compound & space group & functional & result \\
\hline
Nb2SiTe4 & #2 & r²SCAN+rVV10 & stiffness coefficient c45 1.7 GPa; stiffness coefficient c46 1.6 GPa; stiffness coefficient c56 15.3 GPa \\
BiCr4Se8 & R-3m & r2SCAN meta-GGA & DOS-weighted average of E − EF over occupied Se 4p states -2.71 eV \\
ScCoAl3 & #62 & r2SCAN meta-GGA & magnitude of the Co quadrupole coupling constant 30.4 MHz; frequency of the uppermost Co NQR line 5.84 MHz \\
Ni2Mn3Nb(PO4)6 & #1 & r²SCAN+U & hull distance 56 meV atom⁻¹; calculated density 3.60 g/cm^3 \\